Simulation summary

DFT (PBEsol) gives LaTiO<sub>3</sub> (#167) a calculated band-gap energy of 0.00 eV. As measured, LaTiO3 (phase not stated) has a band gap of 0.2 eV (Mott insulating phase, approximate).
GFN1-xTB (tight binding) predicts that ordered CuBr<sub>0.5</sub>Cl<sub>0.5</sub> (#8) has a V/N of 22.6 Å3/atom.
DFT (LDA) gives the Br<sub>Se</sub> defect (site 3 of 3) in ordered GaSe<sub>0.75</sub>S<sub>0.25</sub> (#6) (1 out of 12) a calculated widest gap in the density of states around E<sub>F</sub> of 0.758 eV and a calculated highest occupied to lowest unoccupied eigenvalue gap of 0.000 eV.
PW91 predicts that LaFeSi (#129) has a DOS near E<sub>F</sub> (about ±0.2 eV) of 0.889 states/eV per atom.
PET-OMAD-S (machine-learned potential) gives SnPb3Se4 (Pm-3m) a highest phonon frequency at q = 0 for the cell used in the calculation of 83.70 1/cm.
r2SCAN+rVV10 predicts that Al incorporated on the Pb sublattice (next to 3 S and 3 Te) in trigonal Pb₃SSeTe (P3m1) (1 in 12) (remark: doubtful: the moment doesn't fit the electron count, so bands are partly filled on this k-mesh) has a M<sub>tot</sub> per cell of 0.778 μB and a maximum atom-resolved spin moment of 0.081 μB.
DFT (r2SCAN) gives the TaNbAsP(010) surface (#44) (3.4 Å thick layer) a calculated band-gap energy of 0.18 eV.
rev-vdW-DF2 predicts that an atomically thin sheet of WMoS<sub>3</sub>Te (#6) (layer count 2) (remark: doubtful) has a valence band maximum below the vacuum level of 6.07 eV.
DFT (LDA) gives the neutral v<sub>Te</sub> defect (next to 2 Ti and 1 Zr) in a sheet of ZrTiSe<sub>2</sub>Te<sub>2</sub> (36-atom supercell, referenced to the pure elements) (remark: doubtful: it includes the strain energy of another functional's geometry) a formation energy of 1.63 eV.
DFT (PBE) predicts that HfWTe<sub>8</sub> (#89) has a DOS near E<sub>F</sub> (about ±0.2 eV) of 0.278 states/eV per atom.
DFT (PBEsol) gives a neutral Cu interstitial in CuSi2P3 (P3m1) (24-atom cell) a DOS near E<sub>F</sub> (about ±0.4 eV) of 0.353 states/eV per atom.
PET-OMat-S (machine-learned potential) predicts that AlGa<sub>5</sub>P<sub>6</sub> (#157) has a V/N of 20.9 Å3/atom.
DFT (PBEsol) predicts that Ga4AsP3 (P-43m) has a V/N of 20.7 Å3/atom.
DFT (PBE) predicts that the ordered AlP<sub>0.4</sub>As<sub>0.6</sub>(010) surface (#8) (7.9 Å thick layer) has a valence band maximum below the vacuum level of 5.46 eV.
hybrid DFT (HSE06) predicts that a (110) film of AlN (about 11 Å thick) has a valence band maximum below the vacuum level of 6.46 eV.
rVV10 predicts that HfTiMo2Si4 (Pmm2) (remark: doubtful: it includes the strain energy of another functional's geometry) has an E<sub>f</sub> of -0.23 eV per atom.
DFT (LDA) predicts that the TiN(001) surface (10.4 Å thick layer) has a specific surface energy of 1.69 J/m2.
DFT (r2SCAN) gives a neutral P-on-Ga antisite in GaAl2P3 (P3m1) (24-atom cell) (remark: doubtful) a M<sub>tot</sub> per cell of 0.101 μB and a maximum atom-resolved spin moment of 0.013 μB.
DFT (PBEsol) predicts that the Ag<sub>2</sub>Al<sub>5</sub>(11-20) surface (#166) (7.2 Å thick layer) has a specific surface energy of 1.11 J/m2.
PET-OMat-S (machine-learned potential) predicts that the FeCoB(010) surface (#46) (7.5 Å thick layer) has a specific surface energy of 3.23 J/m2.
WC predicts that the (110) surface of Ru2PtNi (P4mm) (9.5 Å film) has a WF of 5.16 eV.
DFT (PBE) predicts that the (110) surface of cubic BAs (F-43m) (6.8 Å film) has a specific surface energy of 1.44 J/m2.
DFT (PBE) gives the t-HfO<sub>2</sub>(101) surface (11.9 Å thick layer) an electron affinity (EA) of 2.48 eV. Measurements on HfO2 (phase not stated) find an electron affinity of 2.5 eV.
DFT (PBEsol) predicts that Bi<sub>2</sub>MnAlO<sub>6</sub> (#146) has a highest phonon frequency at q = 0 for the cell used in the calculation of 661.6 1/cm and a maximum atom-resolved spin moment of 3.179 μB.